DFT results

cobalt platinum palladium silicide CoPtPd2Si4 (space group Pm, monoclinic) by MACE-MPA-0 (machine-learned potential) => shear modulus (Hill average) 68.40 GPa, Young's modulus (Hill average) 180.5 GPa, Poisson's ratio (Hill average) 0.319, longitudinal speed of sound in a polycrystal 5.504 km/s, transverse speed of sound in a polycrystal 2.836 km/s, elastic Debye temperature 391.0 K
L12 NbCo3, +1.6% [001] uniaxial strain by PET-MAD-S 1.6 (machine-learned potential) => volume 12 Å³ per atom
Pb7SSe4Te2 (space group R-3m, rhombohedral) by PET-OMat-S (machine-learned potential) => energy of formation -0.5 eV per atom
intermetallic IrCo3 (space group Imm2, orthorhombic), biaxially strained by +1.6% in the (001) plane by r²SCAN => net moment 1.5 μB per atom
C10H8N2O2Te (space group P-1) by optB88-vdW (remark: doubtful) => hole mass (harmonic mean over directions) 1.929 m_e
potassium lithium phosphide K2LiP (space group Cmcm, orthorhombic) by PET-MAD-S 1.6 (machine-learned potential) => lowest optical phonon at the zone centre (negative if imaginary) 77.27 cm⁻¹
In2Al5P6As (space group R3m, rhombohedral), biaxially strained by -0.75% in the (11-20) plane by HSE => volume 22 Å³ per atom
intermetallic TaWCu2Rh2 (space group Imm2, orthorhombic) by r²SCAN => energy of formation 0.0 eV per atom
Sr3Sc2O6 (space group I4/mmm) by GGA-PBEsol => volume 15 Å³ per atom
N (nitrogen) (space group P6_3/mmc, hexagonal), under 0.5 GPa by HSE06+D3 (remark: doubtful: two programs disagree under rev-vdW-DF2) => lattice constant c 7.259 Å, change in volume -8.825 % [measured: N (β, P63/mmc) at ambient pressure: a = 4.05, c = 6.604 Å (below -210.004 C)]
platinum silver fluoride PtAgF6 (space group R-3, rhombohedral), +2% [1-100] uniaxial strain by r²SCAN => lattice constant c 14.60 Å, density 6.337 g/cm³, mean distance to the nearest neighbour 1.975 Å, shortest distance from F to its first shell of neighbours 1.934 Å, longest distance from F to its first shell of neighbours 1.936 Å, mean transverse strain -0.743 %
Ca2TeF2 (space group P-3m1) by r²SCAN => mean electron mass 0.55 electron masses
ordered Li2Sn0.5Si0.5S3 (space group P1, triclinic), +4.5% strain along [100], no Poisson relaxation by r2SCANh => calculated smallest direct gap 3.467 eV, median energy of the optical transitions 7.742 eV
PuGe2 (space group C2/c), +2.25% uniaxial strain along [001] by GGA-PBEsol => net moment 0.0 μB per atom
Ti3NO2 (space group P-3m1, trigonal) by GGA-PBEsol => energy of formation -2.4 eV per atom
CaAu4In2 (space group I4/mmm), -1% biaxial strain in the (100) plane by M06-SX => density of states within about 0.2 eV of the Fermi level 0.241 states/eV per atom
Fe3Rh2PtNi2 (space group Cm) by HSE => density of states within about 0.2 eV of the Fermi level 0.351 states/eV per atom, spin polarisation near the Fermi level -39.77 %, largest spin moment on one atom 3.489 μB
lutetium scandium silver oxide Lu2ScAgO6 (space group P-1, triclinic) by r²SCAN => density 8.023 g/cm³, mean distance to the nearest neighbour 2.081 Å, lattice constant a 3.378 Å, lattice constant b 5.397 Å, lattice constant c 6.964 Å, mean distance from the Ag site to its 4 nearest neighbours 1.999 Å
W3TiC2Ge2 (space group P3m1, trigonal), using the Nb3TiC2Ge2 cell parameters by PET-MAD-S 1.6 (machine-learned potential) => elastic constant C44 98.10 GPa, Poisson's ratio (Hill average) 0.275, longitudinal speed of sound in a polycrystal 4.563 km/s, transverse speed of sound in a polycrystal 2.542 km/s, elastic Debye temperature 349.8 K
C8H5ClN4 (space group P-1, triclinic) by r2SCAN+D3(BJ) (remark: without LO-TO splitting) => top optical phonon 3209 cm⁻¹
TiWAlC (space group P-3m1), on the lattice of TiCrAlC by LDA => density of states within about 0.2 eV of the Fermi level 0.309 states/eV per atom
C12H4N4S3 (space group Pna2_1, orthorhombic) by HSE06+D3(BJ) => calculated smallest direct gap 1.979 eV
ordered ZrS1.5Se0.5, free-standing 2D crystal by GGA-PBEsol => ionization potential 6.0 eV
Sr4Bi2S (space group I4/mmm) by r²SCAN => lowest optical phonon at the zone centre (negative if imaginary) 15.71 cm⁻¹